formula & space group & method & reflectance (450 nm) [%] & reflectance (550 nm) [%] & reflectance (633 nm) [%] & reflectance (650 nm) [%] \\
\hline
cubic MnIrPd$_6$ & Fm$\bar{3}$m, no. 225 & r2SCAN & 58 & 64 & 71 & 72 \\
orthorhombic La$_4$Pd$_3$Ge & Pmm2, no. 25 & r2SCAN & 43 & 49 & 52 & 53 \\
tetragonal LaAu$_8$Al$_4$ & I4/mmm, no. 139 & r2SCAN & 56 & 67 & 70 & 70 \\
tetragonal Pd$_{15}$AlSn$_4$ & P4/mmm, no. 123 & r2SCAN & 63 & 68 & 66 & 66 \\
tetragonal Ni$_2$PdGa & P4/mmm, no. 123 & r2SCAN & 62 & 67 & 69 & 69 \\
tetragonal Ba$_2$Pd$_3$AgIn$_4$ & P$\bar{4}$m2, no. 115 & r2SCAN & 45 & 71 & 70 & 70 \\
monoclinic Ni$_2$Bi$_3$Te & C2/m, no. 12 & r2SCAN & 55 & 57 & 58 & 58 \\
rhombohedral Y$_2$Rh$_3$Cu & R$\bar{3}$m, no. 166 & r2SCAN & 58 & 57 & 56 & 57 \\
orthorhombic Sc$_3$Hf$_4$Zr & Pmm2, no. 25 & r2SCAN & 53 & 53 & 52 & 52 \\
Y2Ni3Si5 & Ibam & r2SCAN & 48 & 48 & 49 & 49 \\
rhombohedral LaMg$_2$AgAu$_4$ & R$\bar{3}$m, no. 166 & r2SCAN & 59 & 67 & 69 & 68 \\
cubic Ta$_3$V$_3$C & Fd$\bar{3}$m, no. 227 & r2SCAN & 55 & 60 & 60 & 60 \\